DFT results

Compound & Case & Method & Remark & log10 of the equilibrium fractional coverage by the intact molecule at 250 °C, ignoring reactions \\
\hline
OH-terminated amorphous SiO2 (4.1 OH nm⁻²) & bis(cyclopentadienyl)dimethylhafnium adsorbed on a full inhibitor layer of butylphosphonic acid (bound by BuPO3H2 + OH* → PC4H10O3* + H2O; 3.4 per nm²), less one molecule per cell,, 1.45 nm² cell, gas at 10 Pa & transition-state theory on optB88-vdW//r2SCAN+rVV10 & not checked against measurements; one patch of a glass that a learned potential made; the slab has a lower form; with estimated vibrations & -3.8 \\